[DFT-r2SCAN] MgRu₂Sn₂ (P4/mbm, tetragonal): mean atomic volume = 17.8 A^3/atom
[DFT-r2SCAN] Ni₃SiP (Pmc2₁, orthorhombic): spectral extent of optical hyperbolicity = 0.00 eV, average interband ε₂ between 800 and 2500 nm = 33
[DFT-r2SCAN] YPt2Al3 (P6/mmm): B_0 = 143 GPa
[DFT-r2SCAN] LaZn3Si2 (C2/m): imaginary part of the interband dielectric function at 0.5 eV = 64, imaginary part of the interband dielectric function at 0.75 eV = 49, imaginary part of the interband dielectric function at 1 eV = 36, imaginary part of the interband dielectric function at 1.25 eV = 34, imaginary part of the interband dielectric function at 1.5 eV = 30, imaginary part of the interband dielectric function at 2 eV = 25